Calculated properties

According to HSE06+D3, GaPSe4 [P-42c, tetragonal] (at 0.5 GPa) (remark: without LO-TO splitting) has a highest zone-center phonon frequency of 467 cm-1.
According to DFT-PBEsol, BaScGeF [P4/nmm] (+1% biaxial strain in the (110) plane) (remark: without LO-TO splitting) has a highest zone-center phonon frequency of 252 cm-1.
According to DFT-PBEsol, NbSi2 (niobium disilicide) [Cmcm, orthorhombic] (+2.4% biaxial strain in the (001) plane) (remark: without LO-TO splitting) has a highest zone-center phonon frequency of 427 cm-1.
According to hybrid DFT (HSE06), intermetallic Fe2Co [Fd-3m, cubic] (remark: doubtful; without LO-TO splitting) has a highest zone-center phonon frequency of 453 cm-1.